{"formula": "wurtzite AlN", "case": "defect pair of a C atom occupying a N lattice site and a missing Al atom (C_N–v_Al), most favourable atomic arrangement for each defect charge", "xc": "DFT-r2SCAN", "remark": "not checked against measurements", "relaxation volume of the defect with charge -2, electron chemical potential at the VBM [Å3]": 6.1, "relaxation volume in charge state -2 with the Fermi level at the conduction band minimum [Å3]": -7.4, "slope of defect formation energy vs. (001) biaxial tensile strain, charge state -2, Fermi level at VBM [meV/%]": -493, "first derivative of the defect formation energy with respect to tensile strain, [100] uniaxial stress, q = -2, Fermi level pinned at the top of the valence band [meV/%]": -176}
{"formula": "beta-N₄Si₃", "case": "defect pair of an As atom occupying a N lattice site and a missing N atom (As_N–v_N), in the lowest-energy configuration along its migration path", "xc": "DFT-HSE06", "remark": "not checked against measurements", "relaxation volume of the defect with charge +1, electron chemical potential at the VBM [Å3]": 10.9, "relaxation volume in charge state +1 with the Fermi level at the conduction band minimum [Å3]": 13.2}